Q: What does r²SCAN on HSE06 geometries give for F on O's site next to Zn on In's site in bixbyite In2O3 (space group Ia-3) (charge +1, spin 1/2, on the In site with 6 O at a mean 2.19 Å, about C1 symmetry, nucleus: In with 6 O at 2.12 to 2.39 Å, 4.78 Å from the atom with the most spin)?
A: The quadrupole coupling eQVzz/h of ¹¹⁵In is -106 MHz and the net spin on the atom (in its Voronoi cell) is -0.003 electrons.